First-principles data

[r2SCAN] Ti at the Σ13 (510)[001] STGB in bcc Mo, Γ = 1/0.76 atoms/nm² (remark: not checked against measurements): surface binding energy of the solute relative to a substitutional site in bulk Mo, negative for binding, at the most stable site on either fracture surface = -0.22 eV